Computed values

compound; symmetry; theory; calculated band gap [eV]
rhombohedral GeSb₂Se₄; R3m; HSE06; 0.5